Simulation summary

HSE06-D3(BJ)//r²SCAN+rVV10 with a ωB97M-V cluster correction predicts that the reaction PH3(g) → PH2* + H* (dissociative adsorption) at the two atoms of one dimer (bare Si and bare Si) on Si(001)-(2×1):Br surface, apart from the reacting sites (2.36 nm² cell) (remark: r2SCAN+rVV10 missed its lab check on barriers) has an activation barrier (from the adsorbed state) of 0.98 eV, a transition-state energy (relative to the separated reactants) of -0.51 eV and a reverse barrier of 2.03 eV.
r²SCAN+rVV10 gives the etch step (*O)2SiF2 + HF(g) → (*O)SiF3 + *OH (HF breaking the Si-O back bond, with a neighbouring group of the surface as the proton's relay; once the site has reacted with 1 HF) on OH-terminated α-cristobalite SiO2(101) (4.9 single silanols/nm²) (1.63 nm² cell) (remark: this method missed its lab check on barriers) an activation barrier (from the adsorbed state) of 1.58 eV, a transition-state energy (relative to the separated reactants) of 0.95 eV and a reverse barrier of 1.43 eV.
r²SCAN+rVV10 gives the reaction WF5* + H2 → WHF4* + HF on non-crystalline Si3N4 with 4.3 NH2 and 4.3 NH groups per square nanometre and WF5 grafted onto N by reaction of WF6 with a surface N-H group (HF released) (1.16 nm² cell) (remark: not checked against measurements; its edge-sharing tetrahedra may be unusually reactive; one patch of a glass that a learned potential made; the precursor's own reaction is doubtful; the products lie above the transition state; the slab has a lower form) an activation barrier (from the adsorbed state) of 0.88 eV and a transition-state energy (relative to the separated reactants) of 0.79 eV.